* amorphous SiO$_{2}$ with a surface OH concentration of 4.1 × 10¹⁴ cm⁻², etch step (*O)2SiF2 + HF(g) + HF(g) → (*O)SiF3 + *OH + HF(g) (HF breaking the Si-O back bond, with a second HF as the proton's relay; once the site has reacted with 1 HF), starting geometry around one Si atom: Si-F bonds of 1.57 and 1.57 Å, Si-O bonds of 1.61 and 1.61 Å, in a cell of 1.45 nm²: transition-state theory on ωB97M-V//r2SCAN+rVV10 (remark: r2SCAN+rVV10 missed its lab check on barriers; one patch of a glass that a learned potential made; one site of one small amorphous model; the surface is metastable, as it has a lower form) log10(k/s⁻¹) from the adsorbed state at 25 °C -9.9, log10(k/s⁻¹) from the adsorbed state at 250 °C -0.7, log10(k/s⁻¹) from the adsorbed state at 600 °C 4.1
* reaction Rh(EtCp)(chd)(g) → Rh(s) + chd(g) + 7/6 C6H6(g) + H2(g), chd: 1,3-cyclohexadiene: optB88-vdW//rev-vdW-DF2 (remark: this method missed its lab check, putting depositions too far uphill) ZPE-uncorrected reaction energy (electronic energies only) 0.11 eV, reaction Gibbs energy at 200 °C with all gaseous species at partial pressures of 1 bar -1.59 eV, reaction Gibbs energy at 300 °C with all gaseous species at partial pressures of 1 bar -1.89 eV, reaction Gibbs energy at 400 °C with all gaseous species at partial pressures of 1 bar -2.18 eV
* the gas-phase dissociative ionization e⁻ + RhMe2 → RhMe⁺ + CH3 + 2 e⁻: CCSD(T)//ωB97X-D3(BJ) (remark: not checked against measurements; spin-contaminated) E$_{th}$ (thermochemical, 0 K) 10.28 eV
* clean amorphous InGaZnO$_{4}$ surface, surface Ga atom (bonded to 3 O, and to C of the adsorbate; 1.0 Å below the adsorbate-free surface's top heavy atom) beside reacted AlEt3 (split into C4H10Al (on O) and C2H5 (on Ga)), adsorbed at an areal density of 0.86/nm²: PBEsol ΔSCF on r2SCAN+rVV10 geometries (remark: its lab check passed, but had no case like this; one small patch, and a learned potential made the glass; other products may be lower) Ga 2p3/2 binding energy shift relative to the substrate peak 0.17 eV
* orthorhombic ScOs$_{3}$B$_{4}$ (Cmcm), r2SCAN-relaxed structure, a < c < b: PBEsol + Boltzmann transport with a constant mean free path (remark: the same calculation in r2SCAN missed its lab check; the mean Hall coefficient's sign depends on the scattering that is assumed; so anisotropic that a polycrystal's value can lie far from the mean; numerically unsure, as it hardly conducts in one direction) ordinary Hall coefficient R$_{0}$ at 295 K in a weak field parallel to a (negative for electron-like carriers) 6.70 ×10⁻¹⁰ m³/C, ordinary Hall coefficient R$_{0}$ at 295 K in a weak field parallel to b (negative for electron-like carriers) 0.858 ×10⁻¹⁰ m³/C, weak-field ordinary Hall constant at 295 K for a c-axis field (positive if hole-like) -3.78 ×10⁻¹⁰ m³/C, ordinary R$_{H}$ at 295 K (low-field limit, directional average, negative if electron-like) 1.26 ×10⁻¹⁰ m³/C
* Si$_{3}$N$_{4}$ (amorphous, surface F: 4.3 nm⁻², surface NH: 4.3 nm⁻²), etch step (*N)3SiF + H2O(g) → (*N)2SiF(OH) + *NH (H2O breaking the Si-N back bond), cleavage of the 1.80 Å bond of the Si initially coordinated by F at 1.58 Å and N at 1.73, 1.77 and 1.80 Å, cell area 1.16 nm²: r2SCAN+rVV10 (remark: one patch of a glass that a learned potential made; one site of one small amorphous model; the surface is metastable, as it has a lower form) zero-point energy correction to the barrier relative to the adsorbed reactant -0.04 eV, ZPE correction to the transition-state energy relative to the separated reactants 0.06 eV, zero-point contribution to the adsorption energy of the reactant 0.1 eV
* 8-formula-unit perovskite SrHfO$_{3}$ cell containing 2 Al in place of Hf and 1 vacant O site, lowest arrangement found, stress-free, space group Amm2, pseudocubic axes a ≤ b ≤ c, single domain at 0 K and fixed strain: r2SCAN+rVV10 with PBEsol's Born charges and ε∞ (remark: not checked against measurements) dielectric constant along c between fields of ±1 MV/cm 27.6, change in c-axis polarization from 0 to 1 MV/cm 2.36 μC/cm², dielectric energy density at an applied field of 1 MV/cm in the c direction 1.18 J/cm³
* substitutional N on one Al site 4.0 Å below the Al-terminated Al$_{3}$Ti(110) surface, N moves off-site on relaxation: BEEF-vdW on rescaled rev-vdW-DF2 geometries (remark: the same calculation in rev-vdW-DF2 missed its lab check on pure metals) substitutional incorporation energy (N source: gaseous NH$_{3}$ minus 3/2 H$_{2}$, Al sink: crystalline Al) 1.40 eV